{"compound": "rhombohedral BeAl2SiC3", "space_group": "R3m, no. 160", "method": "r2SCAN", "mass density [g cm⁻³]": 2.97, "cohesive energy [eV/atom]": 5.65}
{"compound": "orthorhombic GaOF", "space_group": "Pna2_1, no. 33", "system": "spin-unpolarized", "method": "r2SCAN+rVV10", "mass density [g cm⁻³]": 5.76, "cohesive energy [eV/atom]": 4.66}
{"compound": "monoclinic ScTe3", "space_group": "P2_1/m, no. 11", "method": "r2SCAN+D4", "average volume per atom [A^3/atom]": 30.2}
{"compound": "tetragonal ZnIn2SiAs4", "space_group": "I-4, no. 82", "method": "DD-r2SCANH with spin-orbit coupling", "computed VBM–CBM gap [eV]": 0.98}
{"compound": "Li3InSb2", "space_group": "I-42d", "method": "r2SCAN+rVV10", "average volume per atom [A^3/atom]": 24.0}
{"compound": "rhombohedral Gd7ScSi6O24", "space_group": "R3, no. 146", "method": "r2SCAN", "remark": "the magnetic order is undecided", "magnetic moment [μB per atom]": 0.18}
{"compound": "triclinic KSr7V4O16TeBr", "space_group": "P1, no. 1", "method": "r2SCAN", "E_f [eV/atom]": -2.92}
{"compound": "luzonite-type In3GaAs4", "space_group": "P-43m, no. 215", "method": "HSE06", "magnetic moment [μB per atom]": 0.00}
{"compound": "La4AlN3", "space_group": "P4/nmm", "method": "r2SCAN", "average volume per atom [A^3/atom]": 21.2}
{"compound": "NaAlSe2", "space_group": "I4/mcm", "method": "r2SCAN", "mass density [g cm⁻³]": 3.73, "cohesive energy [eV/atom]": 3.64}
{"compound": "orthorhombic C3S2(110) surface", "space_group": "Cmce, no. 64", "method": "r2SCAN+rVV10", "surface formation energy [J m⁻²]": 0.12}
{"compound": "cubic BeRh2O4(100) surface", "space_group": "Fd-3m, no. 227", "method": "r2SCAN", "surface formation energy [J m⁻²]": 1.88}